DFT results

WMoSTe2Se in Pm
functional: DFT-LDA
remark: doubtful: it includes the strain energy of another functional's geometry
mixing energy relative to WMoSSe₃ and WMoSTe₃ in the Pm structure: -0.179 meV per atom